First-principles data

r2SCAN+rVV10 predicts that the previously adsorbate-free (110) face of rutile-structure TiO2 loaded with 0.9 HCl per square nanometer (1.15 nm^2 surface supercell) (remark: from a provisional projection; sensitive to the slab's thickness) has a mean Cl-Ti ICOHP (added Cl bonded to 1 Ti) of -4.35 eV and a mean Cl-Ti bond order ICOBI (added Cl bonded to 1 Ti) of 0.88.
r2SCAN+rVV10 predicts that a rearranged form of bare C54-TiSi2(001), after adsorbing 0.6 Cl per nm² (1.57 nm² cell) (remark: a rebuilt layer, which a real surface needn't reach; from a provisional projection) has a mean Cl-Ti ICOHP (added Cl bonded to 2 Ti) of -2.80 eV and a mean Cl-Ti bond order ICOBI (added Cl bonded to 2 Ti) of 0.45.